Calculated properties

We ran r2SCAN on La3Mn2Ge7 [Cmmm] and found that its magnetization M is 0.00 Bohr magnetons per atom.
When Hf4Ru5Al [P4/mmm] is calculated with r2SCAN, the worst-axis resistivity scaling figure of merit ρ_0 × λ is 34.0 ×10⁻¹⁶ Ω m².
When Rb3Sr2PaTe6 [C2/m] is calculated with r2SCAN+rVV10, the ΔH_f is -1.52 eV atom⁻¹.
We ran r2SCAN on Fe2CoGa [F-43m] and found that its mean atoms-in-molecules (AIM) basin volume for Fe is 11.4 Å3, its mean atoms-in-molecules (AIM) basin volume for Co is 12.0 Å3 and its mean atoms-in-molecules (AIM) basin volume for Ga is 12.2 Å3.
We ran r2SCAN on CaNi2Al9 [P6/mmm] and found that its plasma energy ħω_p is 4.36 eV, its r.m.s. Fermi speed is 6.32 ×10⁵ m/s, its bulk resistivity × electron mean free path is 17.7 ×10⁻¹⁶ Ω m², its lowest Drude plasma frequency is 4.02 eV, its ω_p,max is 4.98 eV and its ρ × λ (best axis) is 14.6 ×10⁻¹⁶ Ω m².
We ran r2SCAN on ScPtGaGe [Cmc21] and found that its EFG tensor eigenvalue V_zz for Sc is 1.90 ×10²¹ V/m², its asymmetry parameter η of the Sc EFG tensor is 0.94, its absolute value of eQV_zz/h at the scandium nucleus is 10.1 MHz, its highest-frequency Sc NQR line is 1.96 MHz, its EFG tensor eigenvalue V_zz for Ga is 3.92 ×10²¹ V/m² and its asymmetry parameter η of the Ga EFG tensor is 0.64.
When HfCoZn3 [P21/m] is calculated with r2SCAN, the N(E_F) including spin-orbit coupling is 0.35 per eV per atom and the cohesive energy with SOC is 3.19 eV atom⁻¹.
When La4Ni3Pt [Pmm2] is calculated with r2SCAN, the second-order elastic constant C11 is 91.8 GPa, the second-order elastic constant C12 is 52.6 GPa, the second-order elastic constant C13 is 52.4 GPa, the second-order elastic constant C22 is 86.8 GPa, the second-order elastic constant C23 is 63.1 GPa and the second-order elastic constant C33 is 65.9 GPa.